- ScPtGa4 (space group Cmcm), no spin: r2SCAN volume 17.2 Å³/atom